Q: What does PBEsol on HSE06 geometries give for a complex of magnesium replacing hafnium and nitrogen replacing oxygen in monoclinic HfO2 (charge +2, spin 1/2, on the O site with 3 Hf at a mean 2.08 Å, about C1 symmetry, nucleus: Hf with 6 O at 2.00 to 2.26 Å and 1 N at 2.61 Å, 2.61 Å from the atom with the most spin) (remark: the isotropic part lacks core polarization)?
A: The ¹⁷⁷Hf isotropic hyperfine parameter a_iso is -7.79 MHz and the axial hyperfine constant b of hafnium-177 with A∥ = a + 2b is 2.90 MHz.

Task: estimate the PBE0-D4//rev-vdW-DF2 result for solid Al(NMe3)H3 (molecular crystal, SG R3m, 1 f.u./primitive cell, hypothetical structure modeled on the Ga analog) (remark: the same calculation in rev-vdW-DF2 missed its lab check on differences between like compounds; melting and decomposition are ignored; this method overstates metal-organics' vapor pressures, on average over tenfold; the crystal has an imaginary mode).
Answer: common logarithm of the equilibrium vapor pressure in Pa at 0 °C 1.1, common logarithm of the equilibrium vapor pressure in Pa at 25 °C 2.1, common logarithm of the equilibrium vapor pressure in Pa at 50 °C 2.9, common logarithm of the equilibrium vapor pressure in Pa at 100 °C 4.2 and sublimation temperature T_sub at a vapour pressure of 1 mmHg 299 K

Q: What does r2SCAN-D4/SMD//B3LYP-D4 with no outer waters give for the aqueous complexation reaction [Ge(OH)6]²⁻ + H4SiO4 = [Ge(H2SiO4)(OH)4]²⁻ + 2 H2O (ligand, in any protonation state: silicate) (remark: not checked against measurements, and ωB97M-V/SMD's mean absolute error on binding constants is 8.1 log units)?
A: The base-10 logarithm of the equilibrium constant at 25 °C is 6.3.

Q: What does r2SCAN give for BAs (F-43m) ([100] tensile deformation with full transverse and shear relaxation)?
A: The minimum B–As distance at maximum stress among atoms that are neighbors in the unstrained crystal is 2.31 Å and the longest B-As distance at maximum stress among pairs that are neighbours in the undeformed lattice is 2.31 Å.

Q: What does PBEsol give for randomly placed interstitial O atoms in Ir (Fm-3m) (2.9 per 100 lattice sites)?
A: The DOS at EF is 0.90 states/(eV atom).

Task: estimate the RPBE//rev-vdW-DF2 result for CHC* → CH* + C* on Ru(10-11) (remark: not checked against measurements).
Answer: ΔE_rxn (species adsorbed separately) -0.96 eV

Task: estimate the r2SCAN-D4/SMD//B3LYP-D4 result for HF-mediated Ge–O cleavage of Ge(OH)2F-OSiH3 in water (cluster model for the oxide of SiGe) (extra explicit waters: 3, etchant: 1 M, mechanism: associative, path: alternative to the lowest found) (remark: this method missed its lab check).
Answer: free energy of activation ΔG_act (25 °C, max. rise from reactants or any prior minimum) 36.7 kJ/mol

Q: What does PBEsol (partly with r2SCAN force constants) + T-matrix and Boltzmann transport give for Fe on Si's site in diamond cubic Si (Fd-3m) (charge -1, 1 unpaired electron, no free-carrier scattering, 1e20 defects/cm³) (remark: the same calculation in r2SCAN missed its lab check on dopants that give free carriers; leaves out scattering by the defect's spin or reorientation; rough, as its electronic state depends on the k-points)?
A: The LTC at 300 K with a 20 nm boundary MFP is 11.2 W/(m K), the LTC at 300 K with a 100 nm boundary MFP is 19.9 W/(m K) and the LTC at 300 K with a 1000 nm boundary MFP is 27.2 W/(m K).

Q: What does HSE06 give for carbon replacing oxygen in low quartz (SiO2) (charge +1, spin 1/2, about C1 symmetry, nucleus: Si with 3 O at 1.61 to 1.64 Å and 1 C at 1.85 Å, 1.85 Å from the atom with the most spin) (remark: this charge is never the stable one; the isotropic part lacks core polarization)?
A: The weakest principal silicon-29 hyperfine coupling is 28.0 MHz, the ²⁹Si hyperfine parameter A2 (principal values ordered by magnitude) is 34.7 MHz and the ²⁹Si HF tensor principal value Aii (largest in magnitude) is 37.7 MHz.

Q: What does PBE0-D3(BJ)//ωB97X-D3(BJ) give for gaseous SiHMe(OEt) (name: ethoxohydrido(methyl)silicon) (remark: not checked against measurements)?
A: The vertical ionisation energy (VIE) is 7.54 eV, the adiabatic ionisation potential (AIP) is 6.41 eV, the vertical electron affinity is 0.26 eV, the electron affinity (adiabatic) is 0.94 eV and the VDE of the anion is 1.66 eV.

Q: What does rev-vdW-DF2 give for the reaction H2* → 2 H* on Si-terminated CoSi2(111) precovered with 8.1 Cl per nm² (1.12 nm² cell) (remark: this method missed its lab check on clean surfaces' barriers; the surface itself rearranges; the clean surface was searched harder than the layer; DFT didn't follow the whole path; the clean surface's value is doubtful)?
A: The ΔΔE_TS (covered − clean, each vs. gas phase) is 0.49 eV.

Q: What does HSE06 on r2SCAN geometries give for a Ga atom (bonded to 4 O; 3.63 Å from the defect) at an O vacancy (charge 0; the missing O was bonded to 1 In, 1 Ga and 2 Zn; nearest metals Ga at 1.4 Å, Zn at 1.4 Å, In at 2.5 Å, Zn at 2.7 Å and Zn at 3.4 Å) in amorphous mixed oxide of indium, gallium and zinc in the atomic proportions 1:3:2 (remark: such values missed their lab check; a learned potential made the glass; the sign means little, as η is near 1)?
A: The ⁷¹Ga C_Q is 13.4 MHz.

Task: estimate the r2SCAN+rVV10 result for tetragonal P42/nmc Hf0.5Zr0.5O2 co-doped with Sc on 6.25% of cation sites and F on 3.12% of anion sites (zero pressure, one Hf15Zr15Sc2O62F2 SQS) (remark: the cell is held, and may deform if free).
Answer: effective polar-mode frequency 180 1/cm

Task: estimate the rev-vdW-DF2//r2SCAN+rVV10 result for the reaction HfCp(NMe2)3 → C11H22HfN3* + H* (by C-H scission; HfCp(NMe2)3 = (cyclopentadienyl)tris(dimethylamido)hafnium) at a full inhibitor layer of ethanethiol (bound by EtSH → C2H5S* + ½ H2; 6.1 per nm²), less one molecule per cell, on bare tungsten(110) (surface cell area 1.48 nm²) (remark: not checked against measurements; a product has no bond to the surface, and might desorb).
Answer: energy of the adsorbed products relative to the separated reactants 0.11 eV

Q: What does r2SCAN+rVV10//rev-vdW-DF2 give for the reaction NHCH2CH2N* → NCH2CH2N* + H* on Al/Ni-terminated NiAl(110) (remark: not checked against measurements)?
A: The ΔE_rxn (species adsorbed separately) is -0.11 eV.

Task: estimate the r2SCAN+rVV10 result for perovskite-phase SrTiO3 with 1 bismuth and 1 lithium co-substituted for strontium in every 8 formula units (most stable configuration found, fully relaxed, P4mm symmetry, pseudocubic a ≤ b ≤ c) (remark: this method missed its lab check; the cell is polar, so this may be a frozen ferroelectric's response; omits the quantum motion that keeps real SrTiO3 non-polar).
Answer: soft-mode frequency along the a axis 122 1/cm, frequency of the soft mode polarized along b 122 1/cm, soft-mode frequency (E ∥ c) 158 1/cm, relative contribution of the soft mode to the lattice dielectric constant along a 0.12, fraction of the b-axis ionic permittivity due to the soft mode 0.12 and soft-mode dielectric strength normalised to the sum over all polar phonons (E ∥ c) 0.26

Q: What does r2SCAN+rVV10//rev-vdW-DF2 give for the sublimation 1/2 Ga2(C8H14BO)2(Me)4(s) → GaBC10H20O(g) (C8H14BO has SMILES [O-]B1C2CCCC1CCC2) (molecular crystal, space group Ibam, 2 formula units per primitive cell) (remark: the same calculation in rev-vdW-DF2 missed its lab check on differences between like compounds)?
A: The vibrationless sublimation energy Δ_subE at 0 K is 184.4 kJ/mol and the ΔH_sub(298 K) estimated as ΔE_static − 2RT is 179.5 kJ/mol.

Task: estimate the harmonic transition-state theory on optB88-vdW//rev-vdW-DF2 result for H loss from cyclo[C(CH2)CCHCHCH]* to the surface, giving cyclo[C(CH)CCHCHCH]* + H*, on Al/Sc-terminated Al3Sc(111) (remark: the same calculation in rev-vdW-DF2 missed its lab check on barriers).
Answer: log10 of the forward rate constant in s⁻¹ at 200 °C 3.6, log10 of the forward rate constant in s⁻¹ at 300 °C 5.3, log10 of the forward rate constant in s⁻¹ at 400 °C 6.5 and log10 kb (s⁻¹ per site, unit coverages) at 300 °C 3.9

Q: What does LDA give for In/Ta co-doped tetragonal ZrO2 (P42/nmc) with 12.5% In and 12.5% Ta on the cation sites (zero pressure, one Zr24In4Ta4O64 SQS) (remark: the same calculation in r2SCAN+rVV10 missed its lab check)?
A: The total energy relative to the ferroelectric orthorhombic phase (Pca21) is 23.5 meV per formula unit.

Task: estimate the r2SCAN molecular dynamics result for the recoil ejection of F from the surface of initially bare TiN(100), then modified (N replaced by 3 F: 5.6 per nm²) (individual trajectory of fluorine recoiling perpendicularly outward from 0.02 Å below the slab's highest atom, initial kinetic energy 8.328 eV, 1 F–Ti bond to the surface, 0 K, 0.71 nm² cell) (remark: the fragment may still share charge with the slab where its flight was stopped).
Answer: local moment μ_F (within atomic spheres, t = 5.93 fs) 0.00 Bohr magnetons, local moment μ_F (within atomic spheres, t = 12.25 fs) 0.00 Bohr magnetons, local moment μ_F (within atomic spheres, t = 18 fs) 0.00 Bohr magnetons, local moment μ_F (within atomic spheres, t = 25.59 fs) 0.10 Bohr magnetons, local moment μ_F (within atomic spheres, t = 33.98 fs) 0.24 Bohr magnetons and local moment μ_F (within atomic spheres, t = 44.7 fs) 0.30 Bohr magnetons

Q: What does HSE06 give for Y on Al's site next to a vacancy of Al in wurtzite AlN (P63mc) (net spin 1 μB at charge -2 and 0 μB at charge -3, in a metastable form at charge -2) (remark: such energies were too low in their lab check)?
A: The vertical photoluminescence energy for electron capture at charge -2 is 2.06 eV, the Franck-Condon photoionization energy for electron release from charge -3 is 3.65 eV, the vertical photoluminescence energy for hole capture at charge -3 is 1.94 eV and the E_abs for hole photoemission to the valence band from q = -2 (vertical) is 3.53 eV.

Task: estimate the r2SCAN ΔSCF on r2SCAN+rVV10 geometries result for a surface Ru atom (bonded to 6 Al and 4 Ru, and to O and Mo of the adsorbate; level with the adsorbate-free surface's top heavy atom) beside intact adsorbed MoO2Cl2 on bare RuAl(110) (coverage 1.00 per nm²) (remark: its lab check passed, but had no case like this; partly dissociated, with a bond stretched by over 18%; at best metastable, as a reacted form is lower).
Answer: Ru 3d5/2 core-level shift with respect to the substrate line 0.55 eV, initial-state Ru 3d5/2 chemical shift referenced to the substrate signal 0.60 eV and screening component of the substrate-referenced ruthenium 3d5/2 binding-energy shift -0.05 eV

Q: What does HSE06 ΔSCF on r2SCAN geometries give for an O atom (neighbours In at 2.06 Å (which has 5 O), In at 2.06 Å (6 O), In at 2.14 Å (5 O), In at 2.64 Å (6 O)) in amorphous InGaZnO4 of low density (5.24 g/cm³) (defect-free, quenched sample 3) (remark: not checked against measurements; a learned potential made the glass)?
A: The O 1s chemical shift in binding energy, referenced to the average of all O sites in the defect-free film is -0.35 eV.

Q: What does DD-PBE0 on HSE06 geometries give for a silicon monovacancy in 4H-SiC (4H polytype, charge -2, spin 1, on the quasi-cubic site of Si, about Cs symmetry, nucleus: Si with 4 C at 1.82 to 1.90 Å, 3.69 Å from the atom with the most spin, mean of 2 alike) (remark: not fully relaxed)?
A: The site spin magnetisation (Voronoi-cell integration) is 0.008 electrons.

Q: What does r2SCAN+rVV10 give for Cu_2 cluster on the clean MgO(100) surface (lowest-energy structure found, unreacted with the surface) (remark: this method missed its lab check)?
A: The energy gain per atom on clustering of isolated adatoms (positive if clustering is favourable) is 0.67 eV, the dissociation energy for loss of one atom as an isolated adatom is 1.34 eV, the E/atom above the bulk metal is 2.10 eV and the cluster binding energy per atom with respect to atoms in vacuum (> 0 if bound) is 2.03 eV.

Task: estimate the HSE06-D3(BJ)//r2SCAN+rVV10 result for the reaction ZnCl2(CH3CN)* + 2 H* (on O) → Zn vacancy holding 2 H + ZnCl2(CH3CN)(g) at a top Zn atom (originally bonded to 3 O) on wurtzite-type ZnO(10-10), clean surface (1.34 nm² supercell) (remark: not checked against measurements; a state may be metastable).
Answer: energy change on desorption of the etch product 3.28 eV

Q: What does LC-ωPBE-D3(BJ)/SMD//B3LYP-D4 give for the aqueous-phase breaking of the Si-H bond of SiF3-H by the F⁻ ion (explicit solvation by 3 further H2O, 1 mol dm⁻³ etchant, by an associative mechanism) (remark: this method missed its lab check)?
A: The Gibbs energy change ΔG for forming the prereaction complex from the separated reactants at 25 °C is 31.7 kJ/mol, the Gibbs energy change from the separated reactants to the first intermediate (adduct) at 25 °C is -27.9 kJ/mol, the G(TS2) − ΣG(isolated reactants) for the Si–O bond-forming step at 25 °C is -8.5 kJ/mol, the Gibbs free energy of the second intermediate (adduct) relative to the separated reactants at 25 °C is -14.7 kJ/mol, the Gibbs energy of the third transition state relative to the separated reactants (Si-H breaks and 3 H transfers, 25 °C) is 43.3 kJ/mol and the relative Gibbs energy of the post-reaction complex (25 °C, separated reactants as zero) is -111.5 kJ/mol.

Task: estimate the r2SCAN on r2SCAN+rVV10 geometries result for reacted ClF3 (split into Cl (on Rh) and 3 × F (on Rh)) on bare Rh(111) (coverage 1.01 per nm²) (remark: other products may be lower).
Answer: work function (WF) of the surface with the adsorbed species 5.70 eV

Task: estimate the LAK on r2SCAN geometries result for an O atom (bonded to 3 In and 1 Zn; 2.72 Å from the defect) at interstitial H (charge +1; as a hydroxyl; nearest metals Zn at 2.3 Å, Zn at 2.4 Å, In at 2.4 Å, Zn at 2.4 Å and In at 2.8 Å) in a-InZnO (In:Zn = 1:2) (remark: such values missed their lab check; a learned potential made the glass).
Answer: ¹⁷O QCC (C_Q) -2.21 MHz

Q: What does transition-state theory with Eckart tunneling on PW6B95-D3(BJ)//ωB97X-D3(BJ) give for the gas-phase abstraction Ir(MeCp)(chd) + CH3 → Ir(cyclo[CH2CHCHCHCHCH])(MeCp) + CH4 (chd: 1,3-cyclohexadiene) (remark: not checked against measurements)?
A: The log10 k_HPL at 100 °C (k in cm³/molecule/s) is -16.5, the log10 k_HPL at 200 °C (k in cm³/molecule/s) is -15.9, the log10 k_HPL at 300 °C (k in cm³/molecule/s) is -15.5 and the log10 k_HPL at 400 °C (k in cm³/molecule/s) is -15.1.

Q: What does B3LYP-D4/C-PCM give for the intermediate in the aqueous oxidation of the Si-Si bond of SiH(SiH3)F-SiH3 (a cluster model of silicon) by peracetic acid (3 further explicit waters, etchant at 1 mol/L, multistep oxidation; at this point: adduct)?
A: The d(Si–Si) for the bond to the leaving group is 2.359 Å, the d(Si–O) of the new bond is 1.982 Å and the bond angle between the newly attached and departing groups is 91 degrees.

Task: estimate the HSE06-D3(BJ)//r2SCAN+rVV10 result for the reaction Si2H6(g) → SiH3* + SiH3* (dissociative adsorption; SiH3 goes to the Si atom and SiH3 to the Ge atom) at the two atoms of one dimer (bare Si and bare Ge) on Si0.5Ge0.5(001) 2×1 surface with spectator H adatoms away from the reaction site, its in-plane lattice fixed to that of Si (−2.0% strain) (2.36 nm² supercell) (remark: not checked against measurements; one random arrangement of the alloy).
Answer: binding energy before reaction (negative if bound) -0.75 eV and energy change on going from the separated reactants to the product -2.57 eV